First-principles data

| crystal | space group | case | method | remark | result |
|---|---|---|---|---|---|
| substitutional F at the O site in a-InGaZnO with In:Ga:Zn = 4:2:3 | - | O site with Zn–O = 1.94 Å and In–O = 2.12, 2.24, 2.28 Å before defect formation | DFT (r2SCAN) | a learned potential made the glass; not checked against measurements; one site in one model; in a larger cell the conduction band may take its electrons | (1+/1−) CTL below the CBM -0.65 eV |
| silicon(IV) oxide | P3_121, no. 152 | α-quartz phase, tensile loading in the [2-1-13] direction, remaining stresses relaxed to zero | DFT (PBEsol) | the indices depend on the axes' setting, which may be turned 180° about c from the usual one | true stress σ at a tensile strain of 1% 0.89 GPa; true stress σ at a tensile strain of 2.5% 2.17 GPa; true stress σ at a tensile strain of 3.8% 3.15 GPa; true stress σ at a tensile strain of 5% 4.07 GPa; true stress σ at a tensile strain of 5.6% 4.45 GPa; true stress σ at a tensile strain of 6.2% 4.67 GPa |
| HfO2 | P42/nmc | interstitial Na | DD-RSH-CAM | the carriers may be the host's own; a lower state may be missing; a further charge may be stable; this method missed its lab check | only stable charge state 1 e |
| aqueous Si-O scission with the HF/H3O⁺ pair as the etchant (Si(OH)3-OSi(OH)F2 cluster for SiO2) | - | associative reaction path, 1 M etchant as a preformed complex, 3 added explicit waters | ωB97M-V/C-PCM//B3LYP-D4 | this method missed its lab check | Gibbs free energy of the reactant complex relative to the separated reactants at 25 °C 38.2 kJ/mol; Gibbs free energy of the first transition state (Si-F bond formation and 2 H transfers) relative to the separated reactants at 25 °C 70.0 kJ/mol; ΔG(INT1, adduct) at 25 °C relative to separated reactants 15.8 kJ/mol; Gibbs free energy of the second intermediate (adduct) relative to the separated reactants at 25 °C 32.4 kJ/mol; TS3 free energy vs. free reactants (H transfer with Si-O bond rupture, 25 °C) 32.4 kJ/mol; G_rel of the product complex (25 °C, reference: infinitely separated reactants) 7.0 kJ/mol |
| non-crystalline InGaZnO4 | - | O atom (neighbours Ga at 1.93 Å (which has 5 O), In at 2.05 Å (5 O), In at 2.10 Å (6 O), Zn at 2.34 Å (5 O)), pristine structure from quench run 1, 1 eV line broadening, absolute energy scale set by the measured peak of ZnO | r²SCAN with half a core hole | not checked against measurements; a learned potential made the glass | O K-edge absorption intensity at the top of peak 1 of 2 (as a cross section) 0.97 Mb; O K-edge XAS peak cross-section (peak 2 of 2) 0.95 Mb |
| the Σ61 (954)[-111] symmetric tilt grain boundary in fcc Ir | - | - | DFT (PBEsol) | the same calculation in r2SCAN missed its lab check | γ_GB 1.671 J m-2 |
| W native oxide, modeled as a-WO3 with 4.1 OH/nm² | - | inhibitor layer of butanethiol (bound by BuSH + OH* → C4H9S* + H2O), 1.46 nm² supercell | rev-vdW-DF2//r²SCAN+rVV10 | r2SCAN+rVV10 missed its lab check on layers' densities and losses; one patch of a glass that a learned potential made; the full layer is unfavourable at 200 °C and 100 Pa; this layer may not form | differential adsorption reaction energy per molecule, 3.4 → 4.1 molecules/nm² (negative = exothermic) 0.29 eV |
| gas-phase ion-pair formation e⁻ + HfCpH → HfH⁺ + Cp⁻ + e⁻ | - | - | r²SCAN-D4//ωB97X-D3(BJ) | not checked against measurements; a ground state's spin is unsure; a structure keeps a stray imaginary mode | thermochemical threshold E_th(0 K) 9.64 eV |
| reactant complex (RC) for TaCl5 + (CH3)3CNH2 → Ta((CH3)3CNH)Cl4 + HCl (protolysis, gas phase) | - | multiplicity: singlet | ωB97X-D3(BJ) | - | entropy change from the isolated reactants at 298 K and 1 bar -180.3 J/(mol K); Hirshfeld charge of the first reactant fragment -0.23 e |
| bare TiN(100) surface | - | O atom (bonded to Ti of the surface) of the adsorbed product of the step RuO4 → RuO3* + O*, 0.86 nm⁻² coverage | RPBE ΔSCF on r²SCAN+rVV10 geometries | its lab check passed, but had no case like this; may be in another magnetic state; the product may have lower forms | binding energy E_b of the oxygen 1s level with respect to the Fermi energy after calibration to one experimental line 528.78 eV |
| half-Heusler LiInSn | F-43m, no. 216 | geometry optimized at the r²SCAN level | DFT (r2SCAN) | its Fermi surface is small, so slight doping could change this greatly | ⟨v_F⟩ 5.87 ×10⁵ m/s |
| Y-substituted wurtzite GaN (33.3% cation-site substitution) | - | (0001) film, +2% biaxial strain, Ga32Y16N48 SQS cell, homogeneous polarization switching via the h-BN-like structure | DFT (r2SCAN) | - | half the switched polarization along c 95.7 μC/cm2 |
| amorphous Si3N4 with 4.3 NH2 and 4.3 NH per nm² | - | MoO2Br2 adsorbed, 1.16 nm² cell, gas at 10 Pa | transition-state theory on optB88-vdW//r²SCAN+rVV10 | not checked against measurements; one patch of a glass that a learned potential made; the slab has a lower form | log10(equilibrium coverage) of the molecularly adsorbed species at 250 °C, as a fraction of sites and with reactions neglected -0.6 |
| oxygen atom transfer between MoO2I2 and CO to give MoOI2 and CO2 in the gas phase | - | - | ωB97M-V on a saddle from the learned potential OrbMol-v2 | not checked against measurements; DFT didn't confirm this saddle | transition-state electronic energy relative to the separated reactants (triplet path) 239.7 kJ/mol |
| amorphous Ta2O5 with 4.7 OH per nm² | - | reaction C5H13O3Si* + H2O → C5H14O3Si + OH* at a full inhibitor layer of trimethoxy(propyl)silane (bound by Si(nPr)(OMe)3 + H* → SiC5H13O2* + CH4O; 1.6 per nm²), 1.27 nm² cell, gas at 10 Pa | transition-state theory on optB88-vdW//r²SCAN+rVV10 | r2SCAN+rVV10 missed its lab check on layers' densities and losses; one patch of a glass that a learned potential made; the loss may only thin the layer; the slab has a lower form | log10 of the net turnover frequency in s⁻¹ at 150 °C, neglecting competing reactions -10.0; log10 of the net turnover frequency in s⁻¹ at 250 °C, neglecting competing reactions -6.2; log10 of the net turnover frequency in s⁻¹ at 350 °C, neglecting competing reactions -4.0; log10 of the net turnover frequency in s⁻¹ at 450 °C, neglecting competing reactions -3.1 |
| gallium mononitride | - | Br_{N} center, q = +2, w/o free-carrier scattering, directional avg. | PBEsol (partly with r²SCAN force constants) + T-matrix and Boltzmann transport | the same calculation in r2SCAN missed its lab check on dopants that give free carriers; the defect's scattering is probably a little low | lattice thermal conductivity κ_L (300 K, 1e17 defects/cm³) 224 W/(m K); lattice component of the thermal conductivity at 300 K with 1 × 10¹⁸ defects per cm³ 218 W/(m K); lattice thermal conductivity (LTC) with 1 × 10^19 defects/cm^3 at T = 300 K 179 W/(m K); lattice thermal conductivity κ_L (300 K, 1e20 defects/cm³) 92.9 W/(m K); phonon heat conductivity for 1 × 10²¹ defects per cubic centimeter at 300 K 35.7 W/(m K) |